| crystal | symmetry | method | remark | B/G ratio | speed of longitudinal sound waves [km s⁻¹] | transverse wave speed cT [km s⁻¹] | average acoustic velocity [km s⁻¹] | Debye temp. [K] | lower limit of lattice thermal conductivity [W m-1 K-1] |
|---|---|---|---|---|---|---|---|---|---|
| Ni3Cu2Zn4 | C2/m | DFT (r2SCAN) | metallic, and in good metals electrons carry most of the heat | 3.09 | 5.07 | 2.41 | 2.71 | 355 | 1.1 |
| orthorhombic Rh3 Si1 Zn2 | Cmmm | DFT (r2SCAN) | metallic, and in good metals electrons carry most of the heat | 2.29 | 5.84 | 3.07 | 3.43 | 435 | 1.2 |
| cubic Ca1 I8 K6 | Fm-3m | r2SCAN+rVV10 | - | 1.84 | 2.55 | 1.43 | 1.59 | 134 | 0.24 |
| monoclinic Hg2 O4 S1 | P2/c | r2SCAN+rVV10 | - | 3.00 | 3.13 | 1.50 | 1.69 | 198 | 0.53 |
| tetragonal ordered MgTe0.2Se0.8 | I-4m2 | r2SCAN+rVV10 | - | 2.98 | 4.50 | 2.17 | 2.44 | 241 | 0.54 |
| La2CoCu2 | C2/m | DFT (r2SCAN) | metallic, and in good metals electrons carry most of the heat | 3.53 | 3.32 | 1.51 | 1.70 | 180 | 0.45 |
| monoclinic Ge1 S1 Sb1 | C2/m | r2SCAN+rVV10 | - | 2.57 | 2.96 | 1.50 | 1.68 | 169 | 0.38 |
| tetragonal Se2 Yb1 | P4/nmm | DFT (r2SCAN) | metallic, and in good metals electrons carry most of the heat | 2.26 | 3.62 | 1.91 | 2.13 | 224 | 0.51 |
| monoclinic Te4 V1 W1 | Cm | r2SCAN+rVV10 | metallic, and in good metals electrons carry most of the heat | 1.87 | 3.08 | 1.72 | 1.92 | 195 | 0.42 |
| orthorhombic Co1 Sc1 Zn1 | Imma | DFT (r2SCAN) | metallic, and in good metals electrons carry most of the heat | 2.04 | 5.42 | 2.95 | 3.29 | 397 | 1.0 |
| monoclinic Na2 O13 Ti6 | C2/m | DFT (r2SCAN) | - | 3.33 | 7.17 | 3.32 | 3.74 | 484 | 1.5 |
| ScFe6Ga6 | Immm | DFT (r2SCAN) | metallic, and in good metals electrons carry most of the heat | 1.84 | 5.60 | 3.14 | 3.50 | 434 | 1.1 |
| tetragonal Mn1 O4 Sn1 Zn1 | P4122 | r2SCAN+U | - | 2.94 | 6.13 | 2.97 | 3.34 | 432 | 1.3 |
| Ti4VS8 | R-3m | DFT (r2SCAN) | metallic, and in good metals electrons carry most of the heat | 1.32 | 6.00 | 3.68 | 4.06 | 459 | 1.1 |
| tetragonal Al2 Mg2 Sr1 | I4/mmm | DFT (r2SCAN) | metallic, and in good metals electrons carry most of the heat | 1.77 | 5.46 | 3.10 | 3.44 | 347 | 0.74 |
| orthorhombic Hf1 Y1 Zn4 | Pmmm | DFT (r2SCAN) | metallic, and in good metals electrons carry most of the heat | 1.61 | 4.62 | 2.70 | 2.99 | 340 | 0.81 |